{"compound": "tetragonal SrMgCl4", "space_group": "I4_1/a", "method": "r²SCAN", "mass density [g/cm^3]": 2.69, "energy above the convex hull of competing phases [meV/atom]": 26, "crystal binding energy relative to isolated atoms [eV per atom]": 3.91}
{"compound": "NaBa4Lu3H6O6", "space_group": "R-3c", "method": "r2SCAN+U ΔSCF, scaled to measurement", "estimated lowest 4f→5d absorption energy of Ce³⁺ [eV]": 1.91}
{"compound": "orthorhombic La12AlGe8Si3", "space_group": "Amm2", "method": "r²SCAN", "volume [Å^3/atom]": 27}
{"compound": "AlAsO4", "space_group": "Cmmm", "method": "r²SCAN", "bulk elastic modulus [GPa]": 237, "expt.": "AlAsO4 (trigonal, P3121): bulk modulus 36 GPa"}
{"compound": "hexagonal ZrSn2", "space_group": "P6_222", "method": "HSE06", "ΔEf [eV per atom]": -0.5}
{"compound": "tetragonal W2ReGa", "space_group": "P4/nmm", "method": "r²SCAN", "mass density [g/cm^3]": 17.12, "energy above the convex hull of competing phases [meV/atom]": -5, "crystal binding energy relative to isolated atoms [eV per atom]": 6.61, "DOS at the Fermi level [per eV per atom]": 0.25}
{"compound": "PbAs4O12", "space_group": "R-3", "method": "r²SCAN", "mass density [g/cm^3]": 4.94, "energy above the convex hull of competing phases [meV/atom]": 66, "crystal binding energy relative to isolated atoms [eV per atom]": 4.02}
{"compound": "SnMoO4F2", "space_group": "P-1", "method": "r2SCAN+rVV10", "volume [Å^3/atom]": 12}
{"compound": "HgCd3Nb4O14", "space_group": "C2", "method": "r²SCAN", "volume [Å^3/atom]": 13}
{"compound": "tetragonal NaMgZnAlTe4", "space_group": "I-4", "method": "HSE06", "computed band gap Eg [eV]": 2.6}
{"compound": "Lu2YC", "space_group": "Immm", "method": "r2SCAN+D4", "modulus of elasticity in shear [GPa]": 45, "Young's modulus (Y) [GPa]": 109}
{"compound": "orthorhombic SrCa2Cu2ZnSi3", "space_group": "Cmcm", "method": "LDA", "volume [Å^3/atom]": 20}
{"compound": "orthorhombic TlIn2F7", "space_group": "Imm2", "method": "HSE06", "computed minimum direct energy gap [eV]": 5.09, "computed electronic band gap Eg with SOC included [eV]": 5.02}
{"compound": "alpha-Sr3(PO4)2", "space_group": "R-3m", "method": "HSE06", "computed minimum direct energy gap [eV]": 7.57, "computed electronic band gap Eg with SOC included [eV]": 7.39, "mass density [g/cm^3]": 4.49, "energy above the convex hull of competing phases [meV/atom]": -27, "expt.": "density 4.53 g/cm³ (trigonal)"}
{"compound": "triclinic In17PaMo2TcO36", "space_group": "P1", "method": "r²SCAN", "remark": "the magnetic order is undecided", "largest local moment [μ_B]": 1.72}
{"compound": "wurtzite GeSi", "space_group": "P6_3mc", "method": "the study of doping limits (r2SCAN+rVV10, against HSE06's band edges)", "E_pin(p-type) − E_VBM [eV]": -1.65, "n-type doping limit below the conduction band minimum [eV]": -0.50}
{"compound": "Gd2MgHfO6", "space_group": "Ibca", "method": "HSE06", "computed minimum direct energy gap [eV]": 5.13}
{"compound": "Ce7Y2Pt2Pa2O24", "space_group": "Cm", "method": "r²SCAN", "computed band gap Eg [eV]": 1.2}
{"compound": "orthorhombic CuZnBeSi4BN8", "space_group": "Pmn2_1", "system": "iron-on-boron substitution", "method": "derived from HSE06, and from the study of a defect (r2SCAN, against HSE06's band edges)", "depth of the Fe acceptor level from the nearest band edge [eV]": 2.22}
{"compound": "orthorhombic CaCu3Al2", "space_group": "Cmmm", "method": "r²SCAN", "magnetic moment per atom [μ_B/atom]": 0.0}
{"compound": "orthorhombic K3GaCrN4", "space_group": "Pnna", "method": "HSE06", "computed minimum direct energy gap [eV]": 2.05}
{"compound": "Hf3Ni3Sb4", "space_group": "I-43d", "method": "r²SCAN", "magnetic moment per atom [μ_B/atom]": 0.0}
{"compound": "orthorhombic LiC5", "space_group": "Cmmm", "system": "(001) slab", "method": "r²SCAN", "remark": "on (001), next to C and Li", "DFT-r2SCAN reaction barrier for H2 dissociation starting from the free molecule and clean surface [eV]": 0.46, "ETS for H2 dissociation in r2SCAN [eV]": 0.46, "r2SCAN final-state (FS) energy of H2 split into neighbouring adsorbates [eV]": -0.85}
{"compound": "YNi4Zn2", "space_group": "I4/mmm", "system": "(112) surface", "method": "r²SCAN", "remark": "on (112), with the saddle 0.04 eV below the gas", "DFT-r2SCAN reaction barrier for NH3 dissociation starting from the free molecule and clean surface [eV]": 0.00}